Within r²SCAN, orthorhombic LiBaMg [Imma, orthorhombic] is found to have a formation energy per atom of 0.0 eV/atom.

orthorhombic KCuThS3 [Cmcm, orthorhombic] was studied in r²SCAN, where its volume per atom equals 25 Å³/atom.

Within r²SCAN+U, LaCu3Cr4O12 [Im-3] is found to have a volume per atom of 10 Å³/atom.

orthorhombic GeS [Pnma] was studied in DD-r²SCANH with spin-orbit coupling, where its DD-r²SCANH direct–fundamental gap difference Eg,dir − Eg equals 0.00 eV.